First-principles data

r²SCAN run on monoclinic hafnium oxide (P2_1/c), cobalt diffusing interstitially, path: the lowest for long-range travel along one line, charge +2 (remark: a change of spin could lower the barrier; not checked against measurements) finished: migration energy barrier = 3.36 eV
PBEsol on r2SCAN geometries run on nickel disilicide (NiSi2) (Fm-3m), shear displacement of 1/2[1-10] across the (111) slip plane, cut at d = 1.56 Å, normal strain ε_⊥ = +3% (tension positive), with the work term of the constant normal stress included (remark: not checked against measurements) finished: unstable SFE with out-of-plane relaxation only = 673 mJ/m²
LAK on r2SCAN geometries run on indium gallium oxide (amorphous, 1 In per 2 Ga), In atom (neighbours O at 2.13, 2.18, 2.22, 2.25 and 2.26 Å; H at 2.06 Å; nearest metal Ga at 3.08 Å; 2.06 Å from the defect) at an O vacancy holding one H (charge 0; as H on metal; the missing O was bonded to 2 In and 1 Ga; nearest metals Ga at 1.8 Å, In at 2.2 Å, In at 2.3 Å, Ga at 3.0 Å and Ga at 3.4 Å) (remark: a learned potential made the glass; this form is never the stable one in HSE06) finished: s-projected atomic spin population (PAW sphere) = 0.002 electrons, α minus β p-electron population in the atom's PAW sphere = 0.005 electrons, d component of the site-projected spin magnetisation (PAW sphere) = 0.002 electrons
LAK ΔSCF on r2SCAN geometries run on amorphous indium gallium zinc oxide with an atomic ratio of In:Ga:Zn = 1:1:2, O atom (neighbours Ga at 1.80 Å (which has 4 O), Zn at 1.87 Å (4 O), Zn at 1.96 Å (3 O); 2.47 Å from the defect) at an O vacancy holding one H (charge +1; as H on metal; the missing O was bonded to 1 In, 1 Ga and 2 Zn; nearest metals In at 2.0 Å, Zn at 2.3 Å, Zn at 2.4 Å, Ga at 2.7 Å and Zn at 3.5 Å) (remark: not checked against measurements; a learned potential made the glass; includes a lasting rearrangement of the glass; without the cell's charged background, about 0.2 eV higher per unit of positive charge) finished: O 1s XPS binding energy shift vs. the mean over O atoms in the defect-free film = 0.28 eV
rev-vdW-DF2 run on CH3OH adspecies on the Al termination of RuAl(100) (remark: this method missed its lab check on binding energies) finished: harmonic free energy of adsorption at 10 Pa and 200 °C = 0.43 eV, harmonic free energy of adsorption at 10 Pa and 300 °C = 0.66 eV, harmonic free energy of adsorption at 10 Pa and 400 °C = 0.89 eV
r2SCAN on r2SCAN+rVV10 geometries run on amorphous HfAl2O5 network, reaction Al-O + NH3 → Al-NH2 + H-O of one molecule with one Al-O bond, 3 typical bonds, averaged (remark: barely checked against measurements; a learned potential made the glass; probably about 0.2 eV too low, to judge by coupled cluster on molecules; the search is unsure in glasses with a metal; at some sites the attacked bond doesn't fully break; at some sites a higher saddle may lie on the way) finished: transition-state energy relative to the gas-phase molecule and pristine glass = 3.00 eV
DD-RSH-CAM run on 2H-tungsten disulfide, Ga_W finished: closest gallium–sulfur distance, charge state 0 = 2.43 Å, displacement of Ga from the lattice site in charge state 0 = 0.05 Å, closest gallium–sulfur distance, charge state -1 = 2.41 Å, displacement of Ga from the lattice site in charge state -1 = 0.03 Å, closest gallium–sulfur distance, charge state -2 = 2.41 Å, displacement of Ga from the lattice site in charge state -2 = 0.04 Å
r2SCAN+rVV10 run on Si(OMe)4 adsorbed on α-cristobalite SiO2(101) with 4.9 single silanols per nm², 0.61 intact molecules per nm² finished: minimum H-bond length, surface O-H···O (H···acceptor distance) = 1.75 Å, largest Δd(Si-O) on adsorption = -0.021 Å, largest Δd(C-O) on adsorption = 0.018 Å
PBEsol on r2SCAN geometries run on WC (P-6m2), Ni migration by the vacancy mechanism, on C's site, paired with a vacancy of C (remark: the same calculation in r2SCAN missed its lab check) finished: activation energy of diffusion at a fixed vacancy concentration = 2.09 eV
DD-PBE0 on HSE06 geometries run on silicon (Si), Tc_i, charge 0, spin 1/2, about D2d symmetry, nucleus: Si with 4 Si at 2.36 Å, 6.08 Å from the atom with the most spin, mean of 8 alike (remark: sensitive to the k-mesh) finished: net unpaired spin inside the atomic Voronoi polyhedron = 0.005 electrons
r2SCAN-D4//ωB97X-D3(BJ) run on electron-impact ion-pair formation from gas-phase PtOBr giving PtBr⁺ and O⁻ (remark: not checked against measurements; a ground state's spin is unsure) finished: thermodynamic threshold energy at 0 K = 12.30 eV
ωB97M-V//ωB97X-D3(BJ) run on gas-phase dissociative ionization e⁻ + In(CH2Ph)Cl2 → In(CH2Ph)Cl + Cl⁺ + 2 e⁻ (remark: not checked against measurements) finished: thermodynamic threshold energy at 0 K = 16.81 eV
r2SCAN+rVV10//rev-vdW-DF2 run on NH2 adsorbed on Ru(0001) precovered with 1.3 dmbd per nm², 1.59 nm² cell, dmbd: 2,3-dimethylbutadiene (remark: the same calculation in rev-vdW-DF2 missed its lab check on clean surfaces) finished: formation energy referenced to gas-phase NH3 and H2 = -0.67 eV
LAK ΔSCF on r2SCAN geometries run on amorphous InGaZnO4 (cooled at 3 K/ps), In atom (with a share of the trapped electrons; neighbours O at 2.06, 2.21, 2.41 and 2.42 Å; nearest metal In at 2.85 Å; 2.13 Å from the defect) at an O vacancy holding one H (charge -1; as H on metal; the missing O was bonded to 2 In, 1 Ga and 1 Zn; nearest metals In at 1.3 Å, In at 2.1 Å, Ga at 2.3 Å, Zn at 2.7 Å and Ga at 3.4 Å) (remark: not checked against measurements; a learned potential made the glass; metals trap two of the electrons, and in HSE06 such forms are almost never as stable as charge +1; without the cell's charged background, about 0.2 eV higher per unit of positive charge) finished: In 3d XPS binding energy shift vs. the mean over In atoms in the defect-free film = -0.28 eV
ωB97X-D3(BJ) run on the transition state of the gas-phase ligand exchange Ir(acac)(CO)2 + SiH3N(CH3)2 → Ir(N(CH3)2)(CO)2 + SiH3OC(CH3)(CHC(CH3)(O)), singlet path, step 2 of 2; acac: acetylacetonate finished: d(Ir–O) for the bond broken by the reaction = 2.14 Å, Ir-O MBO (bond broken on reaction) = 0.26, d(Si–N) for the bond broken by the reaction = 3.08 Å, Si-N MBO (bond broken on reaction) = 0.06, Ir–N distance (bond formed in the reaction) = 2.03 Å, Mayer bond order (MBO) of the Ir–N bond created during the reaction = 0.61
LAK on r2SCAN geometries run on indium zinc oxide (amorphous, 2 In per 1 Zn), In atom (bonded to 6 O at 2.12 to 2.41 Å), sample 1, generated by quenching, no defect introduced (remark: such values missed their lab check, which had only other elements; a learned potential made the glass) finished: C_Q (e²qQ/h) of ¹¹⁵In = -192 MHz
optB88-vdW//rev-vdW-DF2 run on BHF* dissociation to BH* + F* at the (211) surface of iridium (remark: not checked against measurements) finished: reaction energy relative to isolated adsorbed species, without coadsorbate interactions = -0.05 eV
r²SCAN run on amorphous In-Ga-Zn oxide (In:Ga:Zn = 4:2:3), Zn atom (bonded to 5 O; to 4 O without the defect; 2.36 Å from the defect) at interstitial H (charge -1; as a hydroxyl; nearest metals Zn at 2.4 Å, Zn at 2.4 Å, Ga at 2.5 Å, Zn at 2.6 Å and Ga at 2.8 Å) (remark: not checked against measurements; a learned potential made the glass; it may ionize in a larger cell; metals trap two of the electrons, and in HSE06 such forms are almost never as stable as charge +1; without the cell's charged background, about 0.2 eV higher per unit of positive charge; with the core hole its sign may differ) finished: initial-state zinc 1s core-electron binding energy minus its mean value in the film without defects = -0.17 eV, change in the atom's initial-state Zn 1s binding energy on introducing the defect = 0.23 eV
HSE run on V_In with 3 added H near the a-Al2O3/a-In3GaZn2O8 interface, within non-crystalline In3GaZn2O8, 2.3 Å from interface no. 1 (remark: one site in one model; the glass itself may hold the carrier; this method missed its lab check) finished: ε(+4/+3) − E_VBM, a-In3GaZn2O8 = 0.48 eV, ε(+3/+2) − E_VBM, a-In3GaZn2O8 = 0.91 eV
ωB97X-D3(BJ) run on intermediate of the gas-phase ligand exchange Ru(C2H5)Cp(CO)2 + AlH3 → RuH(C2H5)(CO)2 + AlH2Cp, total spin 0, having both the existing and the new bonds finished: entropy difference ΔS vs. free reactants (298 K, 1 bar) = -154.3 J/(mol K), d(Ru–Al) of the additional bond between the reactants = 2.44 Å, bond order (Mayer) of the additional Ru···Al bonding interaction between the reactants = 0.54, d(Ru–H) of the additional bond between the reactants = 1.75 Å, bond order (Mayer) of the additional Ru···H bonding interaction between the reactants = 0.42, sum of Hirshfeld charges on the atoms of the first reactant = -0.04 e
PBE0-D3(BJ)/SMD//B3LYP-D4 with no outer waters run on aqueous half-reaction [CrO2F2(OH)]⁻ + H2O + 3 H⁺ + 3 e⁻ ⇌ [CrF2(OH)2(H2O)2]⁻ (remark: the same calculation in ωB97M-V/SMD missed its lab check; the method's mean absolute error on like measurements is 0.38 V) finished: standard potential E° vs. SHE = 1.43 V
transition-state theory on r2SCAN+rVV10 run on a-Ta2O5 with a surface OH coverage of 4.7 per nm², butylphosphonic acid adsorbed, surface cell area 1.27 nm², p = 10 Pa (remark: not checked against measurements; one patch of a glass that a learned potential made; the slab has a lower form) finished: log10 θ_mol,eq (fractional, non-reactive) at 250 °C = 0.0
HSE06 on r2SCAN geometries run on amorphous indium gallium zinc oxide with an atomic ratio of In:Ga:Zn = 2:1:2, Ga atom (bonded to 4 O; 3.87 Å from the defect) at an O vacancy (charge 0; the missing O was bonded to 1 In, 1 Ga and 1 Zn; nearest metals Ga at 1.5 Å, Zn at 1.6 Å, In at 2.2 Å, Zn at 3.3 Å and Zn at 3.4 Å) (remark: such values missed their lab check; a learned potential made the glass) finished: ⁷¹Ga C_Q = -20.3 MHz
HSE06 ΔSCF on r2SCAN geometries run on amorphous indium gallium zinc oxide with an atomic ratio of In:Ga:Zn = 2:1:1, Ga atom (neighbours O at 1.81, 1.84, 1.90 and 2.30 Å; H at 1.69 Å; nearest metal Zn at 2.93 Å; 1.69 Å from the defect) at interstitial H (charge -1; as H on metal; nearest metals Ga at 1.7 Å, Ga at 1.7 Å, Ga at 2.8 Å, Ga at 3.1 Å and Zn at 3.3 Å) (remark: not checked against measurements; a learned potential made the glass; usually not the lowest form at this charge; without the cell's charged background, about 0.2 eV higher per unit of positive charge) finished: Ga 2p XPS binding energy shift vs. the mean over Ga atoms in the defect-free film = 0.05 eV
ωB97X-D3(BJ) run on gaseous NiHCl(PF3)3 finished: μ = 3.03 D
HISS run on O vacancy with added H and OH near the interface of HfO2/SiO2 on Si0.75Ge0.25(001) strained to Si, a-SiO2 region, distance d = 0.1 Å from interface 1, SiO2 on the top Si0.75Ge0.25(001) face (remark: one site in one model; a lower structure may be missing; not checked against measurements) finished: passivation reaction energy (negative if exothermic) exchanging atoms with H2 molecules and O2 molecules (Fermi level at mid-gap of Si0.75Ge0.25) = -3.66 eV, passivation reaction energy (negative if exothermic) from H2O (Fermi level at mid-gap of Si0.75Ge0.25) = -0.9 eV
r2SCAN+rVV10 run on polar orthorhombic (Pca21) HfO2 with La on 6.25% of the cation sites and compensating vacancies on 1.56% of the O sites, stress-free, one quasi-random Hf30La2O63 cell, single domain, axis 1 the long one and 3 along the polarization as counted from fluorite finished: e33 (clamped-ion) = 0.58 C/m2, internal-strain term of e33 = -2.04 C/m2, elastic constant C33 without internal-strain relaxation = 436 GPa
ωB97M-V//ωB97X-D3(BJ) run on CrS⁺ → S⁺ + Cr (gas phase) (remark: not checked against measurements; spin-contaminated) finished: ΔE of dissociation at 0 K = 5.84 eV
RPBE on rescaled r2SCAN geometries run on tungsten (W) (Im-3m), freestanding 0.6-nm-diameter nanowire oriented along the [110] direction, 8 atoms per period finished: electronic density of states at the Fermi energy, N(E_F) = 1.36 states/(eV atom)
r2SCAN+rVV10 run on amorphous hydrogenated silicon carbonitride (a-SiCN:H) containing 39 at.% hydrogen (Si36N22C28H54 model), reaction Si-N + NH3 → Si-NH2 + H-N of one molecule with one Si-N bond, at one 1.72 Å bond picked as typical, with the attacked Si bonded to 3 N and 1 C, and the leaving N to 1 H and 2 Si at angles of 118° and 128° to the bond, in the product (remark: the glass is a bond-switching model; other bonds change too) finished: leaving-group distance d(Si–N_lg) at the attacked Si = 4.23 Å, Si(attacked)–N(molecule) distance = 1.79 Å, distance d(N–H) between the molecule's N and the H being transferred = 2.54 Å, d(N_leaving–H_transferred) = 1.02 Å
r²SCAN run on Ni2Al3 (P-3m1), cleavage on the (0001) plane, D513 structure, cut between atomic planes 1.44 Å apart, with Al outermost on both sides finished: unrelaxed E_sep (opening δ = 0.15 Å) = 0.106 J m-2, unrelaxed E_sep (opening δ = 0.3 Å) = 0.359 J m-2, unrelaxed E_sep (opening δ = 0.45 Å) = 0.690 J m-2, unrelaxed E_sep (opening δ = 0.6 Å) = 1.055 J m-2, unrelaxed E_sep (opening δ = 0.8 Å) = 1.545 J m-2, unrelaxed E_sep (opening δ = 1.05 Å) = 2.105 J m-2
RPBE//rev-vdW-DF2 run on CH2C(C)CH2* dissociation to CH2C(C)CH* + H* at the (111) surface of molybdenum (remark: not checked against measurements) finished: reaction energy relative to isolated adsorbed species, without coadsorbate interactions = -0.27 eV